Pb2TiSnO6 [I4mm, no. 107]
functional: revPBE
mean electron mass: 0.83 m_e

rutile GeO2 [P42/mnm], +1.5% uniaxial strain along [110]
functional: GGA-PBE
lowest optical phonon at the zone centre (negative if imaginary): 154.4 cm⁻¹

AuNiSn2 [P-3m1]
functional: GGA-PBE
volume: 20.2 Å³/atom

SnBrI, two-dimensional structure, lattice parameters set to PbBrI values
functional: MACE-MPA-0 (machine-learned potential)
lowest optical phonon at the zone centre (negative if imaginary): 33.94 cm⁻¹

Y2CdS4 thiospinel, pressure: 1 GPa
functional: GGA-PBEsol
remark: without LO-TO splitting
top optical phonon: 340 cm-1

MnP-type nickel monosilicide [Pnma, no. 62], -2% isotropic strain within the (001) plane
functional: GGA-PBEsol
density of states within about 0.2 eV of the Fermi level: 0.305 states/eV per atom

Sr2HfTiO6 [Amm2], -1.6% biaxial strain in the (010) plane
functional: GGA-PBEsol
longest distance from Sr to its first shell of neighbours: 3.029 Å
strain normal to the (010) plane: 1.095 %

Co3SeSn2S [R3m, no. 160]
functional: GGA-PBEsol
energy of formation: -0.36 eV/atom

Sc2GaAlN4 [P4/mmm]
functional: GGA-PBEsol
elastic constant C13: 131.7 GPa
elastic constant C33: 374.2 GPa
elastic constant C44: 175.0 GPa
Poisson's ratio (Hill average): 0.206
longitudinal speed of sound in a polycrystal: 9.328 km/s
transverse speed of sound in a polycrystal: 5.676 km/s

SrAl2B2S7 [R32, no. 155]
functional: r²SCAN
energy of formation: -1.06 eV/atom

zirconium nitride (ZrN) [P6_3/mmc, no. 194], +3% isotropic strain within the (0001) plane
functional: GGA-PBEsol
density of states within about 0.2 eV of the Fermi level: 0.247 states/eV per atom
energy relative to the unstrained cell: 37.41 meV/atom
mean in-plane stress, positive in tension: 16.52 GPa

La2LuAl3O9 [Cmmm]
functional: MACE-MPA-0 (machine-learned potential)
volume: 10.7 Å³/atom